According to DFT (PBE), a (0 0 1)-oriented alpha-cristobalite silica surface (5.3 Å thick film) has a CBM depth below vacuum of 4.66 eV. In experiments on SiO2 (amorphous), the electron affinity is 0.9 eV (300 K, approximate).
According to DFT (PBEsol), a neutral iron vacancy (V_{Fe}) (site 2 of 2) in Fe₆GaBi intermetallic [P-6m2, #187] (supercell size: 24 atoms) has an average outward breathing displacement of the defect's nearest neighbours of -0.010 Å and a largest atomic shift in the host crystal of 0.295 Å.